Computed values

At the DFT-PBEsol level, MoNi intermetallic (space group Pmma, orthorhombic) (+2.25% shear strain between [001] and [100]) shows a lowest optical phonon at the zone centre (negative if imaginary) of 72.31 cm⁻¹.
At the DFT-HSE06 level, ZnNbPt2 intermetallic (space group P4/mmm, tetragonal) (on the lattice of MgNbPt2) shows a lowest optical phonon at the zone centre (negative if imaginary) of 82.14 cm⁻¹.
According to MACE-MPA-0 (machine-learned potential), TaNb2Ti2Mo intermetallic (space group Cmmm, orthorhombic) has a lowest optical phonon at the zone centre (negative if imaginary) of -39.42 cm⁻¹.
At the DFT-r2SCAN level, Rh3PtAl4 intermetallic (space group Pmmm, orthorhombic) (at 6 GPa) shows a lowest optical phonon at the zone centre (negative if imaginary) of 102.6 cm⁻¹.
According to DFT-PBEsol, stannite-type Cu2HgGeS4 (-2.25% uniaxial strain along [110], other dimensions held) has a lowest optical phonon at the zone centre (negative if imaginary) of 40.65 cm⁻¹.
At the DFT-PBEsol level, the silver copper indium selenide AgCuIn2Se4 (space group I-42m, tetragonal) shows a lowest optical phonon at the zone centre (negative if imaginary) of 38.87 cm⁻¹, a mean lattice thermal conductivity at 300 K of 2.696 W/(m K), a lattice thermal conductivity across the c axis at 300 K of 2.868 W/(m K) and a mean lattice thermal conductivity at 300 K with a single isotope of each element of 2.710 W/(m K).
According to PET-OMat-S (machine-learned potential), MoW3 intermetallic (space group Immm, orthorhombic) (+2% biaxial strain in the (010) plane, other dimensions held) has a lowest optical phonon at the zone centre (negative if imaginary) of 107.8 cm⁻¹.
At the DFT-r2SCAN level, Sc4S3O3 (space group C2, monoclinic) (on the lattice of Ti4S3O3) shows a lowest optical phonon at the zone centre (negative if imaginary) of -40.95 cm⁻¹.
According to rVV10, TaWSe3S (space group Pm, monoclinic) (+0.75% biaxial strain in the (001) plane) has a lowest optical phonon at the zone centre (negative if imaginary) of 62.16 cm⁻¹.
At the PET-OMAD-S (machine-learned potential) level, the gold boride Au3B2 (space group R-3c, rhombohedral) shows a lowest optical phonon at the zone centre (negative if imaginary) of 10.42 cm⁻¹.
At the SevenNet-0 (machine-learned potential) level, Ca3As2P (space group P-62m, hexagonal) (+1.5% uniaxial strain along [0001]) shows a lowest optical phonon at the zone centre (negative if imaginary) of 71.42 cm⁻¹.
At the r2SCAN+D3(BJ) level, SrHfP2O8 (space group P-3m1, trigonal) shows a lowest optical phonon at the zone centre (negative if imaginary) of -49.92 cm⁻¹, a mean electronic relative permittivity of 2.903, a long-wavelength refractive index (mean over directions) of 1.704 and a birefringence (extraordinary less ordinary index) of 0.007.
At the PET-OMAD-S (machine-learned potential) level, CuIrGa2 (space group Fm-3m) shows a lowest optical phonon at the zone centre (negative if imaginary) of 73.52 cm⁻¹.
At the DFT-r2SCAN level, the magnesium calcium oxide MgCaO2 (space group R3m, rhombohedral) (at 4 GPa) shows a lowest optical phonon at the zone centre (negative if imaginary) of 104.9 cm⁻¹, a mean electronic relative permittivity of 3.075, a long-wavelength refractive index (mean over directions) of 1.754 and a birefringence (extraordinary less ordinary index) of -0.043.
According to HSE03, Pd2In3 intermetallic (space group P-3m1, trigonal) (-2.4% biaxial strain in the (0001) plane) has a lowest optical phonon at the zone centre (negative if imaginary) of 93.41 cm⁻¹.
At the SevenNet-l3i5 (machine-learned potential) level, the calcium lanthanum tin oxide CaLa2SnO (space group P4/mmm, tetragonal) shows a lowest optical phonon at the zone centre (negative if imaginary) of 41.78 cm⁻¹.
According to DFT-r2SCAN, the indium aluminum oxide InAl3O6 (space group R-3, rhombohedral) has a lowest optical phonon at the zone centre (negative if imaginary) of 131.9 cm⁻¹, a mean lattice thermal conductivity at 300 K of 11.33 W/(m K), a lattice thermal conductivity across the c axis at 300 K of 12.77 W/(m K) and a mean lattice thermal conductivity at 300 K with a single isotope of each element of 11.34 W/(m K).
At the MACE-MPA-0 (machine-learned potential) level, TiRu3 (space group P63/mmc) shows a lowest optical phonon at the zone centre (negative if imaginary) of 50.42 cm⁻¹.
According to PBEsol+SOC, LaAlH6 (space group Fm-3m) has a lowest optical phonon at the zone centre (negative if imaginary) of -279.9 cm⁻¹.
According to DFT-r2SCAN, TaAu5 intermetallic (space group C2/m, monoclinic) has a lowest optical phonon at the zone centre (negative if imaginary) of 33.47 cm⁻¹.
At the PET-OMat-S (machine-learned potential) level, KIO3 (space group Pmn21, orthorhombic) shows a lowest optical phonon at the zone centre (negative if imaginary) of -63.15 cm⁻¹.
At the DFT-PBEsol level, HfNbAg intermetallic (space group P4/nmm, tetragonal) shows a lowest optical phonon at the zone centre (negative if imaginary) of 68.14 cm⁻¹.
At the DFT-PBEsol level, BAl3N2P2 (space group P3m1, trigonal) shows a lowest optical phonon at the zone centre (negative if imaginary) of -340.9 cm⁻¹.
According to MACE-MPA-0+D3(BJ) (machine-learned potential), Bi4Te4SeS (space group P2/m) has a lowest optical phonon at the zone centre (negative if imaginary) of 43.52 cm⁻¹.
At the PET-MAD-S 1.6 (machine-learned potential) level, SnGe5S2Te4 (space group Cm, monoclinic) (-1% uniaxial strain along [100]) shows a lowest optical phonon at the zone centre (negative if imaginary) of 46.66 cm⁻¹.
According to DFT-r2SCAN, MnPbAl2 intermetallic (space group I4/mmm, tetragonal) (on the lattice of MnGaAl2) has a lowest optical phonon at the zone centre (negative if imaginary) of 128.5 cm⁻¹.
According to optPBE-vdW, Si (space group Ia-3, cubic) (+1.5% biaxial strain in the (110) plane) (remark: doubtful: differences from other cells or methods may come from unequal k-meshes, smearings or other settings) has a lowest optical phonon at the zone centre (negative if imaginary) of 167.3 cm⁻¹.
According to rVV10, InAl3P3Sb (space group P3m1, trigonal) has a lowest optical phonon at the zone centre (negative if imaginary) of 46.60 cm⁻¹.
According to DFT-r2SCAN, YPb2SbO6 (space group C2/m, monoclinic) (+3% shear strain between [001] and [010]) has a lowest optical phonon at the zone centre (negative if imaginary) of -45.88 cm⁻¹.
According to r2SCAN+D3(BJ), Sr2SiO4 (space group I4/mmm, tetragonal) has a lowest optical phonon at the zone centre (negative if imaginary) of 151.7 cm⁻¹, a mean electronic relative permittivity of 3.542, a long-wavelength refractive index (mean over directions) of 1.882 and a birefringence (extraordinary less ordinary index) of -0.011. Experimentally, Sr2SiO4 (phase not stated) has a refractive index of 1.744 (at 486.1 nm, middle principal value).
According to DFT-r2SCAN, the magnesium hafnium arsenide MgHf3As4 (space group Pm-3m, cubic) has a lowest optical phonon at the zone centre (negative if imaginary) of 55.42 cm⁻¹.
At the DFT-HSE06 level, TaGe2 (space group I4/mmm) shows a lowest optical phonon at the zone centre (negative if imaginary) of 166.2 cm⁻¹.